Simulation summary

Li₂MoSe₄ (Fd-3m); PET-OMAD-S (machine-learned potential); arithmetic mean of the Voigt and Reuss shear moduli 15.14 GPa; aggregate Young's modulus Y (VRH) 39.86 GPa; C11 62.57 GPa; C12 23.02 GPa; C44 12.65 GPa; isotropic Poisson ratio (VRH) 0.317
C₁₆H₂₂Br₆F₂P₂Sn (P-1); rVV10; arithmetic mean of the Voigt and Reuss shear moduli 2.92 GPa; aggregate Young's modulus Y (VRH) 7.99 GPa; isotropic Poisson ratio (VRH) 0.371
Ru4Si3Ge (R3); DFT-PBEsol; arithmetic mean of the Voigt and Reuss shear moduli 104.8 GPa; aggregate Young's modulus Y (VRH) 271.7 GPa; C11 380.5 GPa; C12 154.2 GPa; C13 131.2 GPa
COSe (R3m), on the lattice of COS; rVV10; arithmetic mean of the Voigt and Reuss shear moduli 7.83 GPa; aggregate Young's modulus Y (VRH) 20.34 GPa; C11 22.84 GPa; C12 10.91 GPa; C13 5.66 GPa
Rb₄HgP₂ (R-3m); DFT-PBEsol; arithmetic mean of the Voigt and Reuss shear moduli 7.64 GPa; aggregate Young's modulus Y (VRH) 19.77 GPa; C11 27.64 GPa; C12 10.27 GPa; C13 7.75 GPa
In₂GeTe (I-42d); PET-OMat-S (machine-learned potential); arithmetic mean of the Voigt and Reuss shear moduli 18.59 GPa; aggregate Young's modulus Y (VRH) 47.27 GPa; C11 49.57 GPa; C12 27.22 GPa; C13 25.93 GPa; C33 52.75 GPa
SnSTe (F-43m); hybrid DFT (HSE06); arithmetic mean of the Voigt and Reuss shear moduli 21.04 GPa; aggregate Young's modulus Y (VRH) 52.82 GPa; C11 56.58 GPa; C12 25.69 GPa; C44 25.88 GPa; isotropic Poisson ratio (VRH) 0.255
CsNa₂VSe₄ (I-42m); DFT (r2SCAN); arithmetic mean of the Voigt and Reuss shear moduli 7.14 GPa; aggregate Young's modulus Y (VRH) 19.18 GPa; C11 39.84 GPa; C12 17.75 GPa; C13 11.94 GPa
CuHgScTe3 (Cm); DFT-PBEsol; arithmetic mean of the Voigt and Reuss shear moduli 7.66 GPa; aggregate Young's modulus Y (VRH) 21.81 GPa; isotropic Poisson ratio (VRH) 0.424; longitudinal sound speed in the polycrystalline material 3.063 km s⁻¹; v_t (polycrystal) 1.112 km s⁻¹
MnPtCo₃Ni₃ (Amm2); PET-OMat-S (machine-learned potential); arithmetic mean of the Voigt and Reuss shear moduli 81.79 GPa; aggregate Young's modulus Y (VRH) 211.4 GPa; isotropic Poisson ratio (VRH) 0.292; longitudinal sound speed in the polycrystalline material 5.120 km s⁻¹; v_t (polycrystal) 2.774 km s⁻¹; elastic Debye temperature θ_D 405.1 K
Pd₇Cd (Fm-3m); DFT-PBEsol; arithmetic mean of the Voigt and Reuss shear moduli 52.82 GPa; aggregate Young's modulus Y (VRH) 144.8 GPa; C11 226.5 GPa; C12 166.2 GPa; C44 76.85 GPa; isotropic Poisson ratio (VRH) 0.370
Nb₄CrMn₃ (P4/mmm); PET-OMat-S (machine-learned potential); arithmetic mean of the Voigt and Reuss shear moduli 78.86 GPa; aggregate Young's modulus Y (VRH) 209.6 GPa; C11 368.2 GPa; C12 123.3 GPa; C13 121.9 GPa; C33 366.5 GPa
Co₃AsO₈ (R-3m); PET-OMat-S (machine-learned potential); arithmetic mean of the Voigt and Reuss shear moduli 59.73 GPa; aggregate Young's modulus Y (VRH) 149.7 GPa; C11 158.3 GPa; C12 66.19 GPa; C13 52.08 GPa; C33 266.9 GPa
Sn2Pb2SeTe3 (Cmmm); PET-OMAD-S (machine-learned potential); arithmetic mean of the Voigt and Reuss shear moduli 20.57 GPa; aggregate Young's modulus Y (VRH) 52.58 GPa; isotropic Poisson ratio (VRH) 0.278; longitudinal sound speed in the polycrystalline material 3.002 km s⁻¹; v_t (polycrystal) 1.664 km s⁻¹; elastic Debye temperature θ_D 175.5 K
LaCr₂AlO₆ (R3); HSEsol (remark: not the ground state); arithmetic mean of the Voigt and Reuss shear moduli 105.7 GPa; aggregate Young's modulus Y (VRH) 271.9 GPa; C11 370.3 GPa; C12 151.7 GPa; C13 134.6 GPa; C33 328.1 GPa
Pb₆SSe₂Te₃ (C2/m); PET-MAD-S 1.6 (machine-learned potential); arithmetic mean of the Voigt and Reuss shear moduli 21.70 GPa; aggregate Young's modulus Y (VRH) 55.92 GPa; isotropic Poisson ratio (VRH) 0.288; longitudinal sound speed in the polycrystalline material 3.040 km s⁻¹; v_t (polycrystal) 1.658 km s⁻¹; elastic Debye temperature θ_D 173.7 K
LaHg₂Al (Fm-3m); DFT-PBEsol; arithmetic mean of the Voigt and Reuss shear moduli 7.15 GPa; aggregate Young's modulus Y (VRH) 20.73 GPa; C11 83.02 GPa; C12 63.21 GPa; C44 5.73 GPa; isotropic Poisson ratio (VRH) 0.451
HfZrCo₄ (P-3m1); MACE-MPA-0 (machine-learned potential); arithmetic mean of the Voigt and Reuss shear moduli 44.73 GPa; aggregate Young's modulus Y (VRH) 123.1 GPa; C11 233.2 GPa; C12 139.6 GPa; C13 127.6 GPa; C33 229.7 GPa
NbNi₂Al₅ (I4/mmm); MACE-MPA-0 (machine-learned potential); arithmetic mean of the Voigt and Reuss shear moduli 92.94 GPa; aggregate Young's modulus Y (VRH) 231.0 GPa; C11 244.6 GPa; C12 78.31 GPa; C13 107.8 GPa; C33 279.6 GPa
CoGe₂ (P4₂/mnm); PET-OMat-S (machine-learned potential); arithmetic mean of the Voigt and Reuss shear moduli 56.69 GPa; aggregate Young's modulus Y (VRH) 145.3 GPa; ΔE (vs. I4/mcm phase) 49.63 meV per atom; isotropic Poisson ratio (VRH) 0.282
Mg₆AgGa₂ (P-62m); SevenNet-l3i5 (machine-learned potential); arithmetic mean of the Voigt and Reuss shear moduli 12.34 GPa; aggregate Young's modulus Y (VRH) 33.96 GPa; C11 69.90 GPa; C12 39.51 GPa; C13 39.89 GPa; C33 45.85 GPa
CsMnFeCl₆ (P-31c); MACE-MPA-0 (machine-learned potential) (remark: not the ground state); arithmetic mean of the Voigt and Reuss shear moduli 6.92 GPa; aggregate Young's modulus Y (VRH) 18.28 GPa; frequency of the highest optical mode at Γ in the computed cell 270.2 cm^-1; E − E(P312 ordering) -0.020 meV per atom; isotropic Poisson ratio (VRH) 0.321; longitudinal sound speed in the polycrystalline material 3.193 km s⁻¹
In2AlPAs2 (Imm2); DFT-PBEsol; arithmetic mean of the Voigt and Reuss shear moduli 31.71 GPa; aggregate Young's modulus Y (VRH) 81.80 GPa; isotropic Poisson ratio (VRH) 0.290; empirically estimated Vickers hardness 4.789 GPa; longitudinal sound speed in the polycrystalline material 4.736 km s⁻¹
CrRu₂ZnN (P4/mmm); SevenNet-0 (machine-learned potential); arithmetic mean of the Voigt and Reuss shear moduli 37.90 GPa; aggregate Young's modulus Y (VRH) 109.0 GPa; C11 411.7 GPa; C12 236.3 GPa; C13 244.3 GPa; C33 356.0 GPa